Computed values

- pyrite-type ZnO2, biaxially strained by +3% in the (001) plane: LDA+U volume 9 Å³/atom
- Al2B3N4As [Imm2]: DFT-PBEsol (remark: without LO-TO splitting) top optical phonon 956 cm-1
- Sr2Zr3O8 [C2/m]: rVV10 mean electron mass 1.35 m_e
- TiMo3 [Cmcm], lattice fixed to that of TiV3: DFT-r2SCAN density of states within about 0.2 eV of the Fermi level 0.636 states/eV per atom
- LiTlCl2 [Cmcm], lattice fixed to that of LiTlBr2: DFT-PBEsol lowest optical phonon at the zone centre (negative if imaginary) -35.37 cm⁻¹, mean electronic relative permittivity 3.390, long-wavelength refractive index (mean over directions) 1.841
- LaPdNiZn [R3m]: SevenNet-l3i5 (machine-learned potential) lowest optical phonon at the zone centre (negative if imaginary) 77.45 cm⁻¹
- V3IrGeSi3 [R3]: DFT-PBEsol volume 13 Å³/atom
- Zn2Ge3O8 [C2/m]: DFT-r2SCAN (remark: doubtful) hole mass (harmonic mean over directions) 1.598 m_e
- LaEuPo2 [P4/mmm]: PBEsol+U net moment 1.8 μB/atom
- MgS [R3m], on the lattice of MgSe: DFT-PBEsol (remark: doubtful: two programs disagree under PBEsol) lowest optical phonon at the zone centre (negative if imaginary) 84.10 cm⁻¹
- CaH4O2BrCl [Cm]: SOGGA11-X calculated band gap 7.7 eV
- In2TeS [Pmn2_1], +2.4% uniaxial deformation along [001]: DFT-PBEsol lattice constant a 4.193 Å, lattice constant b 4.569 Å, lattice constant c 11.40 Å, density 5.918 g/cm³, mean distance to the nearest neighbour 2.651 Å, shortest distance from In to its first shell of neighbours 2.570 Å
- GeSiC2 [P-6m2], -1% uniaxial deformation along [11-20]: rev-vdW-DF2 energy relative to the unstrained cell 2.040 meV/atom, uniaxial stress, positive in tension -4.258 GPa
- Mg2TiO4 [P-3m1]: DFT (LDA) calculated smallest direct gap 4.397 eV
- In2GaBi3 [I-4m2]: PET-OMat-S (machine-learned potential) bulk modulus 32 GPa
- Ta3Ti2CN4 [P-6m2]: PET-OMat-S (machine-learned potential) energy of formation -1.1 eV/atom